compound  space group  case  method  remark  result
β-Ga2O3  -  Ca replacing Ga neighboring a native Ga interstitial, charge +1, spin 1/2, on the Ga site with 6 O at a mean 2.00 Å, about C1 symmetry, nucleus: Ga with 4 O at 1.86 to 1.93 Å and 1 Ga at 2.47 Å, part of the defect, 2.47 Å from the atom with the most spin  DD-PBE0 on HSE06 geometries  this charge is never the stable one  ⁶⁹Ga nuclear quadrupole coupling eQV_zz/h 23.8 MHz; net spin within the atom's Voronoi cell 0.185 electrons
wurtzite GaN  P63mc, No. 186  interstitial Pt atom, charge +1, spin 1/2, about C1 symmetry, nucleus: Ga with 4 N at 1.92 to 1.98 Å and 1 Pt at 2.65 Å, 2.65 Å from the atom with the most spin  PBEsol on HSE06 geometries  the sign means little, as η is near 1  ⁶⁹Ga nuclear quadrupole coupling eQV_zz/h 17.0 MHz